Calculated properties

compound & symmetry & system & functional & result \\
\hline
orthorhombic Au2 Ba1 Si2 & Fmmm, #69 & - & optB88-vdW & density of states within about 0.4 eV of the Fermi level 0.369 states/eV per atom \\
tetragonal Nb2 Ru3 Ti1 & P4/mmm, #123 & - & DFT-r2SCAN & density of states within about 0.4 eV of the Fermi level 0.850 states/eV per atom \\
tetragonal Ge7 Mo2 Si1 W2 & I4mm, #107 & - & DFT (LDA) & density of states within about 0.4 eV of the Fermi level 0.252 states/eV per atom \\
β-ditantalum nitride & - & - & vdW-DF3-opt1 & density of states within about 0.4 eV of the Fermi level 0.372 states/eV per atom \\
orthorhombic Nb11 Os1 & Immm, #71 & - & DFT-HSE06 & density of states within about 0.4 eV of the Fermi level 0.896 states/eV per atom \\
Zr2SeS & Imma & - & WC & density of states within about 0.4 eV of the Fermi level 0.642 states/eV per atom \\
monoclinic Al2 Ba4 Mg3 Zn1 & Cm, #8 & - & DFT-PBEsol & density of states within about 0.4 eV of the Fermi level 0.780 states/eV per atom; shear modulus (Hill average) 11.90 GPa; Young's modulus (Hill average) 30.47 GPa; highest zone-centre vibration of the computed cell 280.1 cm⁻¹; energy of mixing from Ba2Zn2Al and Ba2Mg2Al in the Immm structure 8.526 meV/atom; Poisson's ratio (Hill average) 0.281 \\
trigonal S1 Se7 W4 & P3m1, #156 & - & DFT (LDA) & density of states within about 0.4 eV of the Fermi level 0.477 states/eV per atom \\
W3S8O & Cmmm & at 4 GPa & DFT-PBEsol & density of states within about 0.4 eV of the Fermi level 0.512 states/eV per atom \\
trigonal Al1 As1 Ga2 N2 & P3m1, #156 & - & DFT-HSE06 & density of states within about 0.4 eV of the Fermi level 0.077 states/eV per atom \\
orthorhombic Cu1 La2 Li1 Si2 & Amm2, #38 & - & DFT-PBEsol & density of states within about 0.4 eV of the Fermi level 0.424 states/eV per atom; highest zone-centre vibration of the computed cell 468.2 cm⁻¹ \\
orthorhombic Mo2 S8 Ta1 V1 & Pmm2, #25 & - & HSE06+D3(BJ) & density of states within about 0.4 eV of the Fermi level 0.310 states/eV per atom \\
trigonal Al2 C4 Ta3 Ti3 & P3m1, #156 & - & DFT-PBEsol & density of states within about 0.4 eV of the Fermi level 0.310 states/eV per atom; shear modulus (Hill average) 144.9 GPa; Young's modulus (Hill average) 350.5 GPa; elastic constant C11 391.1 GPa; elastic constant C12 99.42 GPa; elastic constant C13 120.9 GPa \\
rhombohedral As1 Cs4 I1 & R$\bar{3}$m, #166 & - & DFT (LDA) & density of states within about 0.4 eV of the Fermi level 0.670 states/eV per atom \\
orthorhombic Ni2 Pd1 Pt1 V2 & Pmm2, #25 & - & DFT-HSE06 & density of states within about 0.4 eV of the Fermi level 0.583 states/eV per atom; highest zone-centre vibration of the computed cell 273.8 cm⁻¹; energy of mixing from V2Pt3Pd and V2Ni3Pd in the Pmm2 structure -13.54 meV/atom \\
V4Ru6ZnIn & I4/mmm & - & DFT-PBEsol & density of states within about 0.4 eV of the Fermi level 0.816 states/eV per atom; shear modulus (Hill average) 105.1 GPa; Young's modulus (Hill average) 274.7 GPa; energy of mixing from V2Ru3Zn and V2Ru3In in the P4/mmm structure 3.540 meV/atom; Poisson's ratio (Hill average) 0.307; longitudinal speed of sound in a polycrystal 6.140 km/s \\